Computed values

DD-r²SCAN gives Ta on Hf's site in HfO2 [Pca21] (net spin 0 μB at charge +1 and 1 μB at charge 0) a mass-weighted displacement ΔQ between the charge states (+1/0) of 1.60 amu^½ Å and a largest displacement of an atom between the charge states (+1/0) of 0.12 Å.